{"formula": "AcScWO6", "sg": "P-31c", "xc": "hybrid DFT (HSE06)", "theoretical E_gap [eV]": 4.84}